Simulation summary

Formula & System & Theory & Shortest Ag–Ru interatomic distance [Å] & Minimum Ag-Ag distance [Å] & q$_{Bader}$(Ag solute) [e] & Δδ$_{n}$ (normal expansion, relative to clean GB) [Å] \\
\hline
Ag at the (10-11)[1-210] symmetric tilt grain boundary in hcp Ru & substituting for Ru, 7.6 solute atoms per nm² & r2SCAN meta-GGA & 2.58 & 2.70 & -0.04 & 0.16 \\